Calculated properties

According to r2SCAN+U, K2NaVOF5 (space group I4mm, No. 107) has an effective density of valence states at 300 K of 9.5e+20 per cm³, a distance to the next valence band of its spin of 2.24 eV and a distance to the valence top of the other spin of 2.41 eV. According to r2SCAN+U+rVV10, RbMnRuCl6 (space group P312, No. 149) has an effective density of valence states at 300 K of 4.5e+20 per cm³, a distance to the next valence band of its spin of 0.01 eV and a distance to the valence top of the other spin of 0.36 eV. At the r2SCAN meta-GGA level, Rb2KNbOF5 (space group I4mm, No. 107) shows an effective density of valence states at 300 K of 1.3e+21 per cm³. According to r2SCAN+U, VOF (space group Ama2, No. 40) has an effective density of valence states at 300 K of 8.2e+19 per cm³, a distance to the next valence band of its spin of 0.08 eV and a distance to the valence top of the other spin of 2.42 eV. At the r2SCAN meta-GGA level, Ba2Cu2P2Te2O13 (space group C2/c, No. 15) shows an effective density of valence states at 300 K of 4.9e+20 per cm³, a distance to the next valence band of its spin of 0.00 eV and a distance to the valence top of the other spin of 0.06 eV. According to r2SCAN+rVV10, RbUH2Br8 (space group P-1, No. 2) has an effective density of valence states at 300 K of 2.3e+21 per cm³, a distance to the next valence band of its spin of 0.37 eV and a distance to the valence top of the other spin of 0.42 eV. At the r2SCAN+U level, AgCoAsO4 (space group I-4, No. 82) shows an effective density of valence states at 300 K of 3.2e+20 per cm³, a distance to the next valence band of its spin of 0.37 eV and a distance to the valence top of the other spin of 0.08 eV. At the r2SCAN+U level, MnIn(BF4)F2 (space group C2, No. 5) shows an effective density of valence states at 300 K of 2.3e+20 per cm³, a distance to the next valence band of its spin of 0.50 eV and a distance to the valence top of the other spin of 0.24 eV.